First-principles data

zinc blende ZnS (F-43m, No. 216), Rh replacing Zn (Rh_Zn)
functional: DD-RSH-CAM
minimum Rh–S interatomic distance in charge state +2: 2.23 angstrom
off-centre displacement of the Rh atom at charge +2: 0.08 angstrom
minimum Rh–S interatomic distance in charge state +1: 2.27 angstrom
off-centre displacement of the Rh atom at charge +1: 0.03 angstrom
minimum Rh–S interatomic distance in charge state 0: 2.37 angstrom
off-centre displacement of the Rh atom at charge 0: 0.02 angstrom

triclinic ordered GeSe0.25S0.75 (P-1, No. 2), Rh replacing Ge (Rh_Ge), chemically ordered alloy, 2i lattice site, coordination shell of 2 S and 1 Se with mean radius 2.48 Å
functional: DD-RSH-CAM
minimum Rh–S interatomic distance in charge state -3: 2.30 angstrom
off-centre displacement of the Rh atom at charge -3: 1.02 angstrom